When a (100) thin film of LaPtRhGe<sub>2</sub> (slab thickness of about 8 Å, indexed in the ordered cell, Pt atoms nearest the surface replaced with Ni) is calculated with optB88-vdW, the E<sub>vac</sub> − E<sub>F</sub> is 4.0 eV.
We ran r²SCAN on Bi substituting for Mn in MnZn2WO6 (space group R3) (1 in 4) (remark: not the ground state) and found that its a-axis lattice constant is 5.270 angstrom, its c-axis lattice parameter is 14.13 angstrom, its mean dopant–neighbour distance over the 6 closest atoms is 2.332 angstrom and its relative change in mean atomic volume is 3.254 %.
We ran HSE12 on the (010) surface of Pd3Te2 (space group Ibam) (10.9 Å film) and found that its E<sub>vac</sub> − E<sub>F</sub> is 4.9 eV.
When Cl substituting for C (next to 3 Mo and 3 Zr) in Zr2Mo2C3 (space group P-1) (1 in 15) is calculated with LDA (remark: doubtful: it includes the strain energy of another functional's geometry), the ΔE<sub>sub</sub> is 2.1 eV.
We ran HSE on the (10-10) facet of CdZn<sub>2</sub>S<sub>2</sub>Se (space group P6<sub>3</sub>mc, No. 186) (6.8 Å thick layer) and found that its γ<sub>surf</sub> is 0.3 J m⁻².
We ran HSEsol on Pt<sub>7</sub>Cu<sub>5</sub> (space group C2/m, No. 12) and found that its mean density of states in a window of roughly ±0.4 eV centred on E<sub>F</sub> is 0.581 states/eV per atom.
We ran GGA-PBEsol on a neutral Pd vacancy (site 1 of 5) in MgMnPd14 (space group P4/mmm) (32-atom cell, from the pure elements) and found that its energy of formation is 1.5 eV.
When Mg2Cd2SeTe3 (space group Pmm2) is calculated with HSE, the calculated width of the largest electronic gap close to E<sub>F</sub> is 2.134 eV and the calculated energy gap between occupied and unoccupied states is 2.134 eV.
We ran rVV10 on a two-dimensional (2D) nanosheet of In<sub>3</sub>GaSe<sub>3</sub>S (space group Pmc2<sub>1</sub>, No. 26) (number of layers: 1) and found that its cleavage energy E<sub>cl</sub> is 0.3 J m⁻².
When the (110) facet of PdCuAl<sub>2</sub> (space group Fm-3m, No. 225) (6.4 Å thick layer) is calculated with r2SCAN+SOC (remark: doubtful: it includes the strain energy of another functional's geometry), the γ<sub>surf</sub> is 1.3 J m⁻².
We ran GGA-PBEsol on Li<sub>2</sub>CuSn<sub>2</sub> (space group I4<sub>1</sub>/amd, No. 141) and found that its calculated E<sub>gap</sub> is 0.0 eV.
We ran r2SCAN+SOC on neutral Cu<sub>Mg</sub> in Mg<sub>2</sub>YCu<sub>9</sub> (space group C2/m, No. 12) (36-atom host supercell, chemical potentials taken from the elemental phases) (remark: doubtful: it includes the strain energy of another functional's geometry) and found that its energy of formation is 0.9 eV.
We ran HSE on the (10-10) facet of Sc<sub>3</sub>IrRh<sub>2</sub>Sn<sub>3</sub> (space group P-62m, No. 189) (6.4 Å thick layer) and found that its E<sub>vac</sub> − E<sub>F</sub> is 4.0 eV.
When YCu<sub>2</sub>Si<sub>2</sub> (space group I4/mmm, No. 139) is calculated with GGA-PBEsol, the mean density of states in a window of roughly ±0.2 eV centred on E<sub>F</sub> is 0.235 states/eV per atom.
We ran MS2 on CsPS<sub>3</sub> (space group Immm, No. 71) and found that its average volume per atom is 32 Å³ per atom.
When Ga4Al2PSb2As3 (space group P1) is calculated with PBEsol+D3(BJ) (remark: doubtful: it includes the strain energy of another functional's geometry), the Ga<sub>4</sub>Al<sub>2</sub>PAs<sub>5</sub>–Ga<sub>4</sub>Al<sub>2</sub>PSb<sub>5</sub> mixing energy (R3 endmembers as reference) is 9.027 meV atom⁻¹.